Calculated properties

Crystal & Symmetry & Case & Theory & Result & expt. \\
\hline
FeGeSi & Ima2 & +5.4% shear strain between [001] and [100] & GGA-PBE & total magnetic moment per atom 0.35 μB per atom & - \\
beta-CuI & P-3m1 & - & PBE+D3(BJ) & ΔH$_{f}$ -0.30 eV per atom & CuI (marshite, F-43m): formation enthalpy = -67.8 kJ/mol (298 K) \\
L10 FeNi & P4/mmm & - & EAM (force field) & ΔE relative to the CsCl-type structure 5.61 meV per atom & - \\
LiMnF$_{3}$ & R-3 & - & GGA-PBEsol & volume 11.0 Å³ per atom & - \\
AgCuNiSn & R3m & at 10 GPa & r2SCAN meta-GGA & volume 14.1 Å³ per atom & - \\
ZrSn$_{3}$S$_{8}$ & - & two-dimensional structure, +0.75% uniaxial strain in its plane, at right angles to a shortest lattice vector & GGA-PBE & calculated bandgap energy 0.71 eV & - \\
CrFe$_{2}$Al & Fm-3m & - & DFT-LDA & calculated bandgap energy 0.00 eV & - \\
CdMg$_{2}$ZnS$_{3}$Se & Cm & +2.4% biaxial strain in the (001) plane, other dimensions held & GGA-PBEsol & reciprocal of the direction-averaged inverse hole effective mass 0.461 m_e; strain energy per atom 9.567 meV per atom; average of the two in-plane principal stresses (tension taken as positive) 2.836 GPa & - \\